Computed values

Q: What does DD-r²SCAN give for a Mg dopant on an In site (Mg_In) in ZB InP (lowest formation energy configuration for each q)?
A: The isotropic principal value of the elastic dipole (positive if it expands the crystal) (charge -1, Fermi level at the valence band top) is -1.3 eV.